Relaxed structures from a DFT study of H on N's site at the threading screw (c-type) dislocation in AlN (P63mc)

They can include metastable forms and reference structures, such as a clean host or a free molecule. Learned potentials proposed many of the starting structures, and made any amorphous part.

The defect in the dipole's cell (Al336HN335, charge -1, net moment 1 μB), relaxed in r2SCAN:
672
Lattice="17.0646 -18.8737 2.4891 20.2065 18.8737 -2.4891 0 0 9.9566" pbc="T T T"
N 26.649 11.683 -1.419
N 17.379 11.68 -1.326
N 15.824 14.364 -1.321
N 20.465 11.695 -1.204
N 23.559 11.698 -1.236
N 18.912 14.407 -1.101
N 22.014 14.405 -1.052
Al 14.232 9.895 -1.014
Al 26.675 9.878 -0.875
Al 15.797 7.225 -0.817
Al 17.352 9.888 -0.761
Al 15.795 12.563 -0.827
N 20.446 17.109 -0.809
Al 25.112 7.195 -0.744
Al 20.454 9.892 -0.65
Al 23.563 9.892 -0.689
Al 25.125 12.58 -0.676
Al 18.895 7.193 -0.642
Al 22.001 7.198 -0.616
Al 18.903 12.589 -0.622
Al 22.013 12.587 -0.574
Al 17.338 4.506 -0.55
Al 20.441 4.501 -0.459
Al 23.55 4.51 -0.511
Al 17.333 15.282 -0.52
Al 20.455 15.281 -0.396
Al 18.887 1.811 -0.226
Al 21.989 1.81 -0.216
N 31.201 1.873 -0.116
N 4.912 4.516 -0.112
Al 23.499 -0.879 0.126
Al 1.797 0.889 0.077
Al 4.896 0.889 0.084
Al 35.946 0.882 0.11
N 7.976 4.627 0.097
Al 14.113 -0.924 0.202
Al 7.937 0.934 0.249
Al 32.736 0.92 0.191
N 9.328 2.086 0.174
N 32.81 4.509 0.163
Al 26.504 -0.872 0.256
N 9.595 7.221 0.408
Al 15.768 -3.583 0.495
Al 25.091 -3.562 0.543
Al 29.524 -1.135 0.454
Al 6.45 3.605 0.478
N 11.07 -4.505 0.599
N 11.152 4.513 0.592
N 29.668 4.499 0.65
N 11.157 9.907 0.558
N 29.757 -4.503 0.705
Al 11.054 1.505 0.675
Al 12.667 -3.532 0.824
Al 31.283 3.511 0.832
Al 7.977 6.362 0.81
N 12.705 7.21 0.768
Al 26.622 -6.303 0.916
Al 9.442 3.781 0.884
N 28.181 7.201 0.874
N 14.263 9.892 0.888
Al 28.112 -3.636 1.009
N 12.863 1.966 1.041
N 26.635 9.883 1.025
N 7.984 -4.486 1.054
N 31.242 -1.834 1.136
N 26.572 4.546 1.132
N 14.272 4.556 1.103
N 15.812 7.208 1.083
N 17.369 9.886 1.137
N 15.838 12.564 1.069
Al 11.134 -6.291 1.175
N 9.566 -1.736 1.221
Al 11.113 6.313 1.173
N 25.064 7.213 1.152
N 20.451 9.897 1.25
N 23.54 9.906 1.211
N 25.099 12.6 1.226
Al 9.575 -8.999 1.312
Al 29.738 -6.285 1.283
N 4.908 -4.473 1.344
N 17.333 4.474 1.349
Al 29.773 6.273 1.256
N 18.895 7.181 1.258
N 21.98 7.198 1.284
Al 12.672 9.005 1.328
N 18.921 12.601 1.278
N 22.008 12.605 1.325
N 27.926 1.895 1.42
N 20.422 4.48 1.441
N 23.502 4.511 1.389
N 17.394 15.306 1.377
Al 8.022 -6.302 1.549
Al 9.57 -3.619 1.509
N 6.433 -1.772 1.525
Al 28.224 8.982 1.463
Al 14.242 11.679 1.484
N 20.474 15.305 1.502
Al 31.282 -3.611 1.609
N 34.366 -1.747 1.604
N 15.754 1.749 1.585
N 24.941 1.849 1.569
Al 12.695 3.686 1.563
Al 28.148 3.705 1.633
Al 14.23 6.347 1.582
Al 26.642 6.333 1.644
Al 15.79 9.002 1.628
N 3.352 -1.766 1.662
N 18.856 1.77 1.675
N 21.938 1.78 1.684
Al 25.103 8.997 1.721
Al 26.659 11.654 1.664
Al 15.841 14.329 1.743
Al 17.33 6.296 1.819
Al 18.899 8.984 1.804
Al 22 8.997 1.838
Al 17.363 11.669 1.751
Al 23.561 11.689 1.843
Al 6.474 -3.607 1.914
Al 15.762 3.607 1.921
Al 20.438 6.295 1.918
Al 23.539 6.316 1.868
Al 20.458 11.686 1.873
N 17.291 -0.931 1.995
N 20.403 -0.923 1.987
N 23.487 -0.92 2.028
Al 29.076 0.603 2.026
N 1.795 0.928 1.977
N 4.9 0.935 1.989
N 35.939 0.931 2.005
Al 25.068 3.653 1.972
Al 18.915 14.378 1.976
Al 22.016 14.38 2.025
Al 3.363 -3.597 2.072
N 14.087 -0.977 2.122
N 26.441 -0.792 2.056
N 7.942 0.946 2.113
N 32.727 0.98 2.116
Al 18.871 3.601 2.081
Al 21.977 3.608 2.095
Al 7.885 -0.881 2.222
Al 32.74 -0.908 2.222
Al 10.675 -0.717 2.202
Al 14.125 0.947 2.192
N 18.864 -14.373 2.319
N 18.871 -3.613 2.263
N 21.992 -3.61 2.285
Al 4.894 -0.906 2.331
Al 17.302 0.909 2.341
Al 26.394 0.971 2.272
Al 20.468 17.072 2.268
N 15.736 -14.377 2.399
N 20.433 -6.292 2.443
N 15.751 -3.62 2.39
N 25.131 -3.585 2.449
Al 1.795 -0.906 2.365
Al 35.938 -0.907 2.352
Al 20.406 0.911 2.375
Al 23.481 0.922 2.367
N 10.965 1.001 2.434
N 6.47 3.628 2.384
N 17.31 -11.689 2.502
N 20.425 -11.672 2.48
N 18.873 -8.988 2.517
N 17.319 -6.302 2.491
N 23.559 -6.281 2.549
N 23.524 -11.629 2.607
N 15.763 -9.006 2.624
N 21.985 -8.965 2.557
N 14.192 -11.682 2.672
N 25.111 -8.963 2.747
N 14.209 -6.342 2.687
N 12.639 -3.683 2.729
Al 15.736 -1.77 2.731
Al 18.86 -1.782 2.67
Al 21.965 -1.779 2.689
Al 3.347 1.786 2.665
Al 34.37 1.767 2.745
N 9.547 3.703 2.743
N 31.251 3.659 2.734
N 8.023 6.336 2.71
Al 20.416 -15.289 2.846
N 26.684 -6.259 2.818
Al 25.092 -1.732 2.797
Al 6.431 1.792 2.771
Al 17.307 -15.295 2.855
N 12.641 -8.996 2.875
Al 20.436 -4.474 2.917
N 28.311 -3.554 2.919
Al 14.187 -15.304 2.997
Al 18.872 -12.595 3.022
N 11.069 -11.681 2.976
Al 17.329 -4.481 2.968
Al 23.559 -4.455 3.008
Al 9.486 1.857 3.044
Al 4.903 4.493 2.962
Al 15.764 -12.603 3.114
Al 21.97 -12.575 3.077
Al 17.332 -9.902 3.136
Al 20.43 -9.879 3.106
Al 18.885 -7.183 3.07
Al 21.989 -7.161 3.103
N 11.087 -6.304 3.076
N 11.154 6.285 3.074
Al 23.523 -9.848 3.228
N 9.535 -8.988 3.21
Al 15.791 -7.211 3.189
N 29.8 -6.285 3.19
Al 14.244 -4.543 3.175
Al 31.297 1.881 3.219
Al 7.972 4.533 3.228
Al 32.858 4.499 3.211
N 29.734 6.308 3.158
N 12.709 8.978 3.228
Al 14.226 -9.901 3.312
Al 25.097 -7.153 3.29
Al 26.674 -4.427 3.31
Al 12.727 -1.961 3.318
Al 12.659 -12.601 3.351
N 7.963 -6.327 3.45
N 9.43 -3.723 3.379
Al 28.678 -1.761 3.384
N 28.193 8.992 3.363
N 14.281 11.665 3.383
Al 26.635 -9.859 3.485
Al 12.681 -7.209 3.471
N 31.42 -3.608 3.522
H 30.314 -1.246 3.526
N 12.663 3.527 3.461
N 28.086 3.76 3.493
N 14.245 6.275 3.477
N 26.603 6.343 3.546
Al 9.563 7.205 3.479
N 15.814 8.972 3.527
Al 11.121 -9.905 3.61
Al 28.199 -7.166 3.605
N 25.082 9.004 3.621
Al 11.125 9.9 3.637
N 17.394 11.658 3.647
N 26.641 11.673 3.565
N 15.891 14.328 3.631
Al 11.105 -4.517 3.664
N 29.562 1.177 3.664
Al 11.069 4.505 3.69
Al 29.76 4.521 3.735
N 17.346 6.268 3.718
N 18.915 8.969 3.704
N 22 8.989 3.739
N 23.557 11.703 3.744
Al 9.571 -7.212 3.833
Al 29.802 -4.515 3.805
N 6.438 -3.572 3.823
N 10.968 -1.37 3.8
N 15.778 3.564 3.812
N 20.443 6.275 3.818
N 23.529 6.292 3.77
N 20.471 11.689 3.774
N 25.065 3.601 3.884
Al 12.66 7.197 3.858
Al 28.219 7.2 3.946
N 18.939 14.39 3.877
N 22.025 14.405 3.927
N 3.353 -3.568 3.971
N 18.878 3.574 3.98
N 21.974 3.579 3.996
Al 14.232 9.879 3.97
N 7.911 -0.863 4.069
N 32.928 -0.842 4.14
N 14.116 0.866 4.107
N 26.51 0.882 4.131
Al 26.666 9.877 4.108
Al 15.82 12.538 4.15
Al 7.974 -4.594 4.17
Al 9.291 -2.054 4.203
N 4.891 -0.872 4.23
N 36.001 -0.869 4.247
N 17.298 0.876 4.234
Al 27.946 2.021 4.179
Al 14.192 4.49 4.157
Al 15.775 7.189 4.162
Al 25.09 7.223 4.24
Al 17.351 9.869 4.217
N 20.484 17.106 4.17
N 1.812 -0.873 4.263
N 20.413 0.882 4.274
N 23.502 0.888 4.271
Al 12.452 1.77 4.267
Al 26.612 4.596 4.261
Al 18.886 7.184 4.336
Al 20.451 9.887 4.329
Al 23.555 9.901 4.292
Al 25.125 12.584 4.303
Al 4.91 -4.5 4.423
Al 31.472 -1.928 4.433
Al 17.309 4.493 4.426
Al 21.991 7.199 4.365
Al 18.912 12.575 4.357
Al 22.015 12.589 4.405
Al 20.428 4.498 4.519
Al 23.533 4.512 4.468
Al 17.373 15.26 4.463
N 15.803 -1.826 4.626
N 18.89 -1.811 4.568
N 22.006 -1.808 4.589
N 3.386 1.816 4.565
Al 15.7 1.803 4.605
N 34.468 1.835 4.636
Al 20.471 15.278 4.583
N 20.424 -15.257 4.747
Al 3.357 -1.804 4.747
Al 6.439 -1.805 4.662
N 25.174 -1.798 4.711
Al 34.441 -1.8 4.668
N 6.521 1.815 4.672
Al 18.854 1.807 4.746
Al 25.056 1.824 4.721
N 17.307 -15.26 4.755
N 20.449 -4.494 4.819
Al 21.966 1.812 4.77
N 14.18 -15.257 4.893
N 18.877 -12.575 4.923
N 17.334 -4.508 4.867
N 23.582 -4.485 4.912
N 9.701 1.863 4.902
N 4.939 4.506 4.865
N 15.757 -12.577 5.014
N 21.987 -12.561 4.978
N 17.33 -9.897 5.036
N 20.44 -9.876 5.007
N 18.889 -7.192 4.971
N 22.006 -7.175 5.005
N 31.542 2.058 5.037
N 23.55 -9.86 5.127
N 15.79 -7.231 5.088
N 14.269 -4.618 5.071
Al 17.346 -0.883 5.067
Al 20.445 -0.883 5.064
Al 23.569 -0.877 5.094
Al 1.824 0.89 5.054
Al 4.937 0.886 5.073
Al 36.002 0.891 5.08
N 8.056 4.523 5.118
N 32.894 4.596 5.109
Al 17.3 -17.092 5.159
N 12.641 -12.556 5.244
N 14.209 -9.887 5.212
N 25.126 -7.178 5.188
N 26.722 -4.483 5.194
N 12.914 -2.078 5.152
Al 14.305 -0.928 5.229
Al 26.758 -0.894 5.242
Al 8.13 0.928 5.178
Al 32.956 0.935 5.224
Al 18.894 -3.578 5.341
N 28.478 -1.759 5.273
Al 18.865 -14.394 5.396
N 26.67 -9.877 5.383
N 12.652 -7.209 5.373
Al 22.004 -3.572 5.361
N 9.608 7.202 5.376
Al 15.754 -14.402 5.474
N 11.092 -9.889 5.51
N 28.243 -7.191 5.504
Al 20.44 -6.271 5.521
Al 15.795 -3.598 5.456
Al 25.122 -3.562 5.529
Al 29.871 1.364 5.53
Al 6.476 3.587 5.472
N 11.157 9.886 5.535
Al 17.326 -11.701 5.579
Al 20.424 -11.682 5.557
Al 18.883 -8.985 5.593
Al 21.98 -8.964 5.636
Al 17.343 -6.289 5.565
Al 23.548 -6.261 5.627
N 11.092 -4.505 5.564
N 11.175 4.507 5.584
N 29.739 4.516 5.625
Al 14.223 -11.692 5.745
Al 23.513 -11.657 5.693
Al 15.793 -9.011 5.703
N 9.542 -7.201 5.734
N 29.856 -4.522 5.688
Al 11.187 -1.5 5.651
Al 25.087 -8.966 5.821
Al 14.27 -6.354 5.78
Al 9.576 3.535 5.805
Al 8.016 6.303 5.781
N 12.703 7.194 5.754
N 28.189 7.207 5.848
Al 26.654 -6.266 5.883
Al 12.802 -3.775 5.859
Al 28.247 -3.568 5.926
Al 31.423 3.711 5.867
N 14.263 9.879 5.868
Al 12.679 -9.002 5.953
N 9.378 -1.96 6.016
N 28.082 1.921 6.009
N 14.261 4.488 6.04
N 26.647 9.902 6.008
N 15.857 12.525 6.046
Al 11.123 -11.687 6.06
Al 11.133 -6.306 6.141
N 7.972 -4.55 6.074
N 15.807 7.187 6.057
N 25.081 7.211 6.14
N 17.374 9.867 6.115
N 12.677 1.74 6.206
N 26.62 4.541 6.16
Al 11.111 6.291 6.163
Al 29.779 6.286 6.237
N 18.901 7.175 6.236
N 20.457 9.892 6.229
N 23.547 9.907 6.191
N 25.111 12.611 6.202
Al 9.577 -8.997 6.289
Al 29.755 -6.297 6.287
N 4.91 -4.467 6.323
N 31.486 -1.889 6.276
N 17.337 4.476 6.328
N 21.992 7.189 6.265
Al 12.673 8.992 6.307
N 18.926 12.591 6.258
N 22.014 12.606 6.305
N 20.438 4.475 6.42
N 23.535 4.481 6.368
Al 28.231 8.99 6.441
N 17.392 15.284 6.365
Al 9.549 -3.68 6.536
N 15.808 1.777 6.509
Al 12.675 3.622 6.494
Al 14.226 6.303 6.536
Al 14.24 11.673 6.455
N 20.478 15.303 6.482
Al 8.017 -6.341 6.552
Al 31.375 -3.708 6.619
N 3.377 -1.762 6.649
N 34.476 -1.782 6.568
N 6.485 -1.742 6.558
N 18.885 1.773 6.647
N 25.114 1.764 6.614
Al 28.208 3.624 6.573
Al 26.664 6.331 6.641
Al 15.789 8.988 6.602
Al 26.682 11.685 6.642
N 21.99 1.774 6.669
Al 25.114 9.003 6.702
Al 17.372 11.649 6.732
Al 15.855 14.279 6.743
Al 29.986 -1.002 6.841
Al 17.333 6.295 6.797
Al 23.555 6.299 6.845
Al 18.905 8.977 6.784
Al 22.009 8.992 6.817
Al 23.572 11.693 6.821
Al 6.482 -3.601 6.893
Al 15.771 3.611 6.898
Al 20.446 6.291 6.897
Al 20.465 11.683 6.852
N 17.34 -0.929 6.972
N 20.439 -0.922 6.963
N 23.55 -0.928 6.986
N 1.832 0.93 6.956
N 4.949 0.937 6.968
N 36.009 0.932 6.984
Al 25.112 3.613 6.955
Al 18.919 14.373 6.955
Al 22.025 14.383 7.004
N 17.342 -17.055 7.057
Al 3.372 -3.594 7.055
N 14.299 -0.94 7.093
N 32.98 0.927 7.083
N 8.154 0.982 7.098
Al 18.883 3.603 7.056
Al 21.996 3.602 7.079
N 18.885 -3.612 7.242
N 26.715 -0.96 7.163
Al 8.116 -0.942 7.167
Al 32.942 -0.906 7.229
Al 11.569 0.718 7.184
N 30.106 0.722 7.156
Al 14.357 0.886 7.205
Al 26.769 0.961 7.223
Al 20.466 17.071 7.247
N 18.882 -14.371 7.297
N 21.999 -3.611 7.261
Al 1.822 -0.903 7.347
Al 4.936 -0.903 7.315
Al 35.992 -0.907 7.335
Al 17.346 0.912 7.315
Al 23.559 0.911 7.341
N 15.767 -14.364 7.375
N 20.438 -6.295 7.422
N 15.775 -3.622 7.362
N 25.119 -3.623 7.422
N 11.274 -0.999 7.414
Al 20.441 0.912 7.351
N 6.493 3.625 7.368
N 17.322 -11.684 7.48
N 20.436 -11.678 7.459
N 18.879 -8.989 7.495
N 21.991 -8.98 7.536
N 17.327 -6.303 7.467
N 23.553 -6.295 7.527
N 14.214 -11.654 7.646
N 23.546 -11.668 7.59
N 15.772 -8.996 7.604
Al 3.379 1.788 7.641
N 25.104 -8.993 7.719
N 14.225 -6.328 7.681
N 12.697 -3.698 7.718
Al 18.891 -1.781 7.65
Al 21.994 -1.777 7.661
Al 25.097 -1.762 7.75
Al 6.505 1.775 7.706
N 31.308 3.63 7.721
N 9.605 3.688 7.711
N 8.035 6.345 7.673
Al 17.328 -15.291 7.834
Al 20.435 -15.29 7.824
N 26.656 -6.337 7.776
N 28.206 -3.741 7.792
Al 15.81 -1.787 7.752
Al 34.455 1.778 7.759
N 12.646 -8.984 7.854
Al 17.342 -4.486 7.943
Al 20.442 -4.475 7.897
Al 4.916 4.487 7.944
Al 14.227 -15.284 7.967
Al 18.881 -12.594 8.001
N 11.085 -11.664 7.963
Al 18.889 -7.185 8.049
N 11.092 -6.278 8.042
Al 23.546 -4.469 7.994
Al 12.756 -1.853 8.023
Al 31.335 1.735 7.977
Al 15.777 -12.592 8.09
Al 21.98 -12.588 8.059
Al 17.337 -9.898 8.116
Al 20.433 -9.885 8.085
Al 21.986 -7.173 8.083
N 11.158 6.307 8.065
N 29.729 6.252 8.138
Al 23.527 -9.878 8.204
N 9.54 -8.97 8.19
Al 15.801 -7.205 8.176
N 29.786 -6.308 8.182
Al 14.273 -4.526 8.203
Al 8.001 4.546 8.157
Al 32.875 4.474 8.226
N 12.71 8.991 8.207
Al 12.695 -12.553 8.339
Al 14.235 -9.884 8.293
Al 25.077 -7.195 8.266
Al 26.616 -4.54 8.27
Al 28.072 -1.988 8.308
Al 9.516 1.965 8.297
N 28.197 8.975 8.341
Al 12.684 -7.197 8.445
N 8.002 -6.269 8.447
N 9.581 -3.522 8.434
N 12.815 3.727 8.364
N 14.285 6.332 8.437
N 14.269 11.68 8.354
Al 26.634 -9.88 8.46
N 31.447 -3.771 8.482
N 28.177 3.467 8.5
N 26.641 6.28 8.534
Al 9.563 7.209 8.462
N 15.821 8.997 8.502
Al 11.125 -9.89 8.593
Al 28.187 -7.191 8.586
N 29.835 -1.491 8.589
Al 11.14 4.521 8.65
N 25.096 8.988 8.598
Al 11.122 9.896 8.615
Al 11.176 -4.5 8.662
Al 29.79 4.438 8.709
N 17.357 6.28 8.699
N 23.539 6.285 8.742
N 18.915 8.979 8.684
N 22.004 8.989 8.716
Al 9.588 -7.193 8.824
Al 29.745 -4.503 8.764
N 6.466 -3.557 8.784
N 11.275 1.373 8.781
N 15.809 3.578 8.808
N 25.074 3.585 8.845
N 20.45 6.278 8.796
Al 12.676 7.214 8.824
Al 28.232 7.178 8.934
N 3.368 -3.567 8.953
N 18.896 3.576 8.955
N 21.987 3.58 8.976
Al 8.053 -4.486 9.129
N 8.125 -0.86 9.082
N 32.909 -0.904 9.101
N 14.333 0.868 9.052
N 26.661 0.88 9.137
Al 31.467 -2.04 9.218
Al 9.791 -1.763 9.239
N 1.82 -0.876 9.245
N 4.941 -0.871 9.208
N 35.986 -0.879 9.236
N 17.352 0.878 9.214
N 20.432 0.881 9.248
N 23.528 0.875 9.231
Al 12.952 2.058 9.186
Al 26.672 4.49 9.202
Al 14.272 4.598 9.156
Al 4.937 -4.489 9.399
N 3.352 1.816 9.54
Al 28.226 1.788 9.525
Al 6.541 -1.798 9.578
N 18.853 -1.81 9.55
N 21.957 -1.81 9.559
N 25.017 -1.827 9.627
N 6.439 1.832 9.602
Al 15.805 1.81 9.645
Al 25.099 1.827 9.635
N 17.325 -15.256 9.736
N 20.44 -15.255 9.724
Al 3.383 -1.801 9.718
N 15.721 -1.811 9.653
Al 34.418 -1.809 9.659
N 34.369 1.801 9.663
N 17.307 -4.501 9.846
N 20.43 -4.495 9.797
N 14.21 -15.255 9.872
N 18.879 -12.571 9.902
N 23.552 -4.498 9.896
N 12.543 -1.86 9.88
N 15.762 -12.571 9.991
N 21.991 -12.567 9.959
N 17.323 -9.887 10.016
N 20.436 -9.877 9.986
N 18.877 -7.189 9.951
N 21.993 -7.18 9.983
Al 20.413 -0.882 10.043
Al 17.337 -17.088 10.142
N 23.543 -9.868 10.103
N 15.764 -7.202 10.074
N 14.188 -4.52 10.094
N 27.893 -2.03 10.129
Al 17.304 -0.88 10.056
N 12.65 -12.573 10.237
N 14.204 -9.885 10.193
N 25.101 -7.207 10.168
N 26.639 -4.574 10.175
N 12.636 -7.203 10.344
Al 18.874 -3.577 10.32
Al 21.983 -3.572 10.34
Al 18.877 -14.391 10.375
N 26.665 -9.88 10.362
Al 15.768 -14.393 10.452
Al 20.426 -11.683 10.536
N 11.087 -9.9 10.491
N 28.222 -7.204 10.488
Al 17.329 -6.281 10.548
Al 20.431 -6.271 10.499
Al 17.326 -11.694 10.558
Al 18.879 -8.982 10.573
Al 21.977 -8.966 10.613
Al 23.537 -6.268 10.604
Al 14.225 -11.692 10.731
Al 23.518 -11.66 10.664
Al 15.781 -8.995 10.683
N 9.544 -7.197 10.721
Al 25.077 -8.978 10.802
Al 14.228 -6.301 10.753
Al 12.672 -8.999 10.932
Al 11.116 -11.708 11.035
N 17.302 -17.063 12.043
